isolated slab with 6 metal-atom layers built from bulk ferroelectric Pca21 Hf0.5Zr0.5O2 in the (001) orientation, polar axis c, Hf and Zr in alternate planes, at -1.5% biaxial strain, bare, faces named by its polarization as cut by r2SCAN+rVV10 (remark: not checked against measurements; the film left that phase as it relaxed, and what it became depends on the search) → average bond length in cation layer 1 from the positive polar surface 2.051 angstrom, average bond length in cation layer 2 from the positive polar surface 2.108 angstrom, average bond length in cation layer 3 from the positive polar surface 2.114 angstrom, average bond length in cation layer 4 from the positive polar surface 2.114 angstrom, average bond length in cation layer 5 from the positive polar surface 2.108 angstrom, average bond length in cation layer 6 from the positive polar surface 2.051 angstrom
antipolar Pbca HfO2 (211) slab in vacuum (5 cation layers), Miller indices referred to a 10.0 × 5.2 × 5.0 Å cell, under -3% biaxial strain, clean surfaces by r2SCAN+rVV10 (remark: not checked against measurements) → mean nearest-neighbor cation–anion distance in cation layer 1 from the surface (two-face average) 2.090 angstrom, mean nearest-neighbor cation–anion distance in cation layer 2 from the surface (two-face average) 2.107 angstrom, mean nearest-neighbor cation–anion distance in cation layer 3 from the surface (two-face average) 2.107 angstrom